Calculated properties

formula & space group & case & functional & remark & result \\
\hline
rubidium lithium bismuth antimonide (Rb4Li2BiSb) & Amm2 & +1.5% [001] uniaxial strain & r2SCAN & without LO-TO splitting & maximum zone-center phonon frequency (no LO-TO splitting) 421 1/cm \\
YZn2Al3 intermetallic & P6/mmm & - & r2SCAN & - & c-axis resistivity–mean free path product 9.999 10⁻¹⁶ Ω m² \\
beryllium magnesium sulfide (BeMg4S5) & I-4m2 & - & r2SCAN & without LO-TO splitting & maximum zone-center phonon frequency (no LO-TO splitting) 539 1/cm \\
CdGaAsTe & R3m & - & MACE-MPA-0 (machine-learned potential) & - & incompressibility 43 GPa \\